rs-CaO (16-f.u. supercell, 1 Ca replaced with Ba), stress-free, space group Im-3m; r2SCAN+rVV10 (remark: not checked against measurements); effective coordination number (ECoN) of Ba: 6; greatest distance of any Ba atom from its ideal site: 0.00 angstrom; greatest distance of any O atom from its ideal site: 0.14 angstrom
antipolar o-HfO2 (Pbca) with 6.25% of cation sites occupied by Ba and 6.25% by W, zero stress, one Hf28Ba2W2O64 special quasirandom structure (SQS); r2SCAN+rVV10; Ba effective coordination number: 7.1; average bond distance of Ba to its bonded neighbors: 2.497 angstrom; Hf effective coordination number: 6.6; average bond distance of Hf to its bonded neighbors: 2.134 angstrom; W effective coordination number: 6.5; average bond distance of W to its bonded neighbors: 1.982 angstrom